First-principles data

MACE-MPA-0 (machine-learned potential) gives SrPdP in I41md (remark: without LO-TO splitting) an ω_max(Γ) of 249 1/cm.

r2SCAN+D4 predicts that AsSI in P2_1/m has a volume per atom of 29.7 Å³/atom.

DFT-PBEsol gives Fe5Ga in C2/m (under uniaxial strain of +2.4% in the [010] direction, other dimensions fixed) a min. optical phonon freq. at Γ (imag. as negative) of 127.9 1/cm.

r2SCAN+SOC predicts that MoTiSiGe3 in C2 has a density of states within about 0.2 eV of the Fermi energy of 0.402 states/eV per atom.

DFT-PBEsol predicts that BaCaAg2Zn2 in P-3m1 has a density of states within about 0.2 eV of the Fermi energy of 0.612 states/eV per atom, an arithmetic mean of the Voigt and Reuss shear moduli of 13.97 GPa, an E_Hill of 37.76 GPa, an elastic constant C11 of 72.58 GPa, an elastic constant C12 of 39.96 GPa and an elastic constant C13 of 30.59 GPa.

DFT-PBEsol predicts that Nb4ZnSnC2 in P-6m2 has a room-temperature resistivity of 37.6 μΩ·cm.

DFT-r2SCAN gives Ta2TiSi2C5 in P3m1 (-1.5% (11-20) biaxial strain) (remark: without LO-TO splitting) an ω_max(Γ) of 800 1/cm.

Stillinger-Weber (force field) gives CdZnS2 in P-4m2 (at a pressure of 0.5 GPa) a volume per atom of 22.0 Å³/atom.